Calculated properties

| crystal | system | theory | remark | C_Q(¹⁷O) [MHz] |
|---|---|---|---|---|
| a-InGaO (In:Ga = 1:2) | O atom (bonded to 1 In and 2 Ga; 3.43 Å from the defect) at interstitial H (charge +1; as a hydroxyl; nearest metals Ga at 2.5 Å, In at 2.6 Å, Ga at 2.7 Å, Ga at 2.8 Å and In at 3.2 Å) | LAK on r2SCAN geometries | such values missed their lab check; a learned potential made the glass | 5.15 |
| amorphous Ga-Zn oxide (Ga:Zn = 5:1) | O atom (bonded to 3 Ga; 3.03 Å from the defect) at interstitial H (charge -1; as H on metal; nearest metals Ga at 1.6 Å, Ga at 2.3 Å, Ga at 2.6 Å, Ga at 3.0 Å and Ga at 3.2 Å) | LAK on r2SCAN geometries | such values missed their lab check; a learned potential made the glass; usually not the lowest form at this charge | 5.38 |
| amorphous multicomponent oxide with In, Ga and Zn cations in a mole ratio of 1:4:1 | O atom (bonded to 3 Ga; 2.96 Å from the defect) at an O vacancy with one H 2.5 Å away (charge +1; as H on metal; the missing O was bonded to 3 Ga; the metals nearest to the vacant site are Ga at 1.8 Å, Ga at 2.2 Å, Ga at 2.3 Å, Zn at 2.8 Å and Ga at 3.1 Å) | HSE06 on r2SCAN geometries | such values missed their lab check; a learned potential made the glass | 6.48 |
| a-InZnO (In:Zn = 1:3) | O atom (bonded to 1 In and 3 Zn at 1.96 to 2.16 Å), quenched, defect-free, sample ID 6 | LAK on r2SCAN geometries | such values missed their lab check; a learned potential made the glass | 2.70 |